{"compound": "InGaSSe", "system": "sheet, two layers, parallel, Se over a hollow", "method": "PBE+D3(BJ)", "interlayer binding energy of the bilayer [J m⁻²]": 0.291}
{"compound": "CoCrNiSb2Ti", "space_group": "R3m", "system": "1/1 superlattice", "method": "LDA", "density of electronic states g(E) within roughly 0.4 eV on either side of the Fermi level [states/eV per atom]": 0.557, "spin polarization near the Fermi level [%]": 80.62, "largest on-site spin moment [μ_B]": 2.639}
{"compound": "InSn", "space_group": "P3m1", "system": "2/2 superlattice", "method": "r2SCAN", "cell volume per atom [Å^3/atom]": 27.0}
{"compound": "BiSbSeTe2", "system": "freestanding sheet, 180°-twisted bilayer, Te-on-Se stacking", "method": "r2SCAN+rVV10", "remark": "doubtful", "ionization energy [eV]": 5.09}
{"compound": "WMoS2TeSe", "space_group": "P3m1", "system": "1 + 1 superlattice", "method": "PBE+D3(BJ)", "directionally averaged hole effective mass (harmonic mean) [mₑ]": 0.869}
{"compound": "ordered In0.5Ga0.5Se", "system": "freestanding sheet, parallel-stacked bilayer, Se on top of Se", "method": "r2SCAN+D3(BJ)", "calculated electronic band gap [eV]": 1.60}
{"compound": "ordered Ga0.5Al0.5P", "space_group": "Pmc2_1", "method": "GFN1-xTB (tight binding)", "cell volume per atom [Å^3/atom]": 21.9}
{"compound": "AlGaOSi", "space_group": "P3m1", "method": "PBEsol", "density of electronic states g(E) within roughly 0.4 eV on either side of the Fermi level [states/eV per atom]": 0.362}